DFT results

[DFT (r2SCAN)] LiBe₃AlO₅ (space group P6₃mc): average volume per atom = 7.3 Å³ per atom
[DFT (r2SCAN)] Na₄Au₂O (space group I4/mmm): mass density = 5.57 g/cm^3, energy relative to competing phases = 84 meV per atom, cohesive energy (E_coh) = 2.69 eV per atom